Simulation summary

OH-terminated amorphous SiO2 (4.1 OH nm⁻²), full inhibitor layer of ethanol (bound by EtOH + OH* → C2H5O* + H2O), 1.45 nm² cell, 3.4 molecules per nm² | rev-vdW-DF2//r2SCAN+rVV10 (remark: r2SCAN+rVV10 missed its lab check on layers' densities and losses; one patch of a glass that a learned potential made; the slab has a lower form; this layer may not form) | mean reaction energy, ΔE_rxn, per molecule: -0.10 eV | reaction energy for re-adsorption of the most weakly bound molecule: 0.00 eV
bare ruthenium(0001), full inhibitor layer of 1,2,4-triazole (bound by triazole → C2H3N3*), 1.57 nm² cell, 3.8 molecules per nm² | RPBE//r2SCAN+rVV10 (remark: r2SCAN+rVV10 missed its lab check on layers' densities and losses) | mean reaction energy, ΔE_rxn, per molecule: -1.33 eV | reaction energy for re-adsorption of the most weakly bound molecule: -0.91 eV